Computed values

When GaAsTe2 [R-3m] is calculated with PET-OMat-S (machine-learned potential), the bulk modulus is 46 GPa.

When AlIn2Ca3 [Cmmm] is calculated with HSE, the calculated band gap is 0.00 eV.

When In2Sr2O5 [I-42m] is calculated with HSE (remark: doubtful: it includes the strain energy of another functional's geometry), the energy of formation is -2.06 eV/atom.

We ran GGA-PBEsol on MgGeN2 [I-42d] and found that its bulk modulus is 157 GPa.